| compound | symmetry | method | mean atomic volume [Å³/atom] |
|---|---|---|---|
| CsTlSnCl5Br | Imm2, No. 44 | DFT (PBEsol) | 30.1 |